First-principles data

DFT (r2SCAN) gives a Re dopant on a Mg site in cubic Mg1 O1 [Fm-3m] (net spin moment: 3 μB for charge +2, 2 μB for charge +1) (remark: such energies were too low in their lab check) a vertical photoluminescence energy for electron capture at charge +2 of 1.60 eV, a vertical photoionization energy for electron emission from charge state +1 of 3.95 eV, a photon energy of vertical emission on hole capture at charge +1, if radiative of 1.74 eV and an E_abs for hole photoemission to the valence band from q = +2 (vertical) of 4.10 eV.
DFT (r2SCAN) predicts that Al on Ge's site next to N on O's site in alpha-quartz GeO2 [P3121] (charge +1, C1 symmetry, local vibrational mode: the 5th highest of 5 found about its light atoms, in a phonon gap) (remark: its lab check passed, but had no case like this) has a Δω_harm (¹⁴N → ¹⁵N at the defect N) of -3.2 cm^-1.
r²SCAN with HSE06 band edges gives Sr on Al's site in GaAl7N8 [Cm] (an ordered alloy, on the 2a site with 4 N neighbours at a mean 1.90 Å, in the growth that favours it most, with chemical potentials relative to the elements of -1.28 eV for Sr and -2.23 eV for Al) (remark: not converged with the cell's size; not checked against measurements) a charge-state -1 formation energy (EF at the VB maximum) of 6.57 eV and a defect formation enthalpy with the Fermi energy at midgap of 3.95 eV.
r²SCAN+rVV10 gives an isolated Nb adatom on the bare TaC(100) surface (remark: this method missed its lab check on barriers) a lowest hopping diffusion barrier of 0.291 eV.
BEEF-vdW on rescaled rev-vdW-DF2 geometries predicts that subsurface P migration toward the (111) surface of Pt (2.1 phosphorus atoms per square nanometer, reaching the best surface site from the best buried site no deeper than 2.15 Å) (remark: not checked against measurements; the highest saddle may be that of a move along the surface) has a ZPE-uncorrected overall barrier of 0.57 eV.
DFT (r2SCAN) predicts that AlN (wurtzite), Zn content 16.7% and Ge content 16.7% of cation sites (zero stress, single Al32Zn8Ge8N48 SQS, lowest-energy unconstrained switching path found, 48 f.u. reversed) (remark: not checked against measurements) has an energy barrier for polarization reversal of 82.6 meV per formula unit.
r²SCAN on r²SCAN+rVV10 geometries gives a C atom (in C6H6N; bonded to N and 2 C) of the adsorbed product of the step OH* + aniline → NHPh* + H2O on hydroxyl-terminated hexagonal La2O3(0001) with a surface OH density of 10.0 nm⁻² (θ = 0.83 nm⁻²) (remark: one of several forms of this termination; the surface is metastable, as it has a lower form; the product may have lower forms; a little less sure, as it converged slowly) a Bader charge of C with the core hole (hole charge included) of -0.80 e and a change in adsorbate Bader electron population from the ground state to the core-hole state (overestimates electron transfer) of 0.15.
PBE0-D3(BJ)/SMD//B3LYP-D4 predicts that In–N bond cleavage in InCl2(H2O)-NHIn(OH)2(H2O) (a cluster model of InN) by H3PO4 in aqueous solution (plus 3 explicit H2O, etchant conc. 1 M, route beginning with attachment of the incoming group to the metal) (remark: this method missed its lab check; includes the metal's uptake of water; the metal may hold too few waters; forms with a further bridge, which can be much lower, were left out) has a Gibbs free energy of the reactant complex relative to the separated reactants at 25 °C of -49.6 kJ/mol, a relative Gibbs energy of TS1 (In-O formation, 25 °C, separated reactants taken as zero) of -41.2 kJ/mol, a relative Gibbs energy of intermediate 1 (bond intact, new group other than H2O on the metal center, 25 °C, separated reactants = 0) of -61.2 kJ/mol, a Gibbs free energy of TS2 (In–O bond formation) relative to the separated reactants at 25 °C of -59.1 kJ/mol, a ΔG(IM2) relative to isolated reactants (bond unbroken, new metal-bound group other than H₂O, T = 25 °C) of -64.6 kJ/mol and a Gibbs energy of the third transition state relative to the separated reactants (In-N breaks, In-O breaks and H transfer, 25 °C) of 3.6 kJ/mol.